Q: What does r2SCAN give for GeZr2O6 [Cm]?
A: The average distance from Zr to its 6 nearest neighbors is 2.095 Å.

Task: estimate the r2SCAN result for Sr2ZrPbO6 [P21/c].
Answer: average distance from Zr to its 6 nearest neighbors 2.095 Å and average distance from Pb to its 6 nearest neighbors 2.171 Å

Task: estimate the r2SCAN+D3(BJ) result for Zr$_{2}$TiS$_{6}$ [C2/m].
Answer: average distance from Zr to its 6 nearest neighbors 2.550 Å

Task: estimate the r2SCAN result for ZrHf$_{2}$K$_{3}$Te$_{6}$ [Cm].
Answer: average distance from Zr to its 6 nearest neighbors 2.960 Å and average distance from Hf to its 6 nearest neighbors 2.926 Å

Task: estimate the r2SCAN+D3(BJ) result for Hf2Zr2Se7Te [Pm].
Answer: average distance from Zr to its 6 nearest neighbors 2.707 Å

Task: estimate the HSE06+D3 result for ordered Hf$_{0.5}$Zr$_{0.5}$Br$_{4}$ [P2].
Answer: average distance from Zr to its 6 nearest neighbors 2.648 Å and average distance from Hf to its 6 nearest neighbors 2.623 Å